Calculated properties

## orthorhombic Al2S2Se (space group Immm)
PET-MAD-S 1.6 (machine-learned potential) results
volume: 19.3 Å³/atom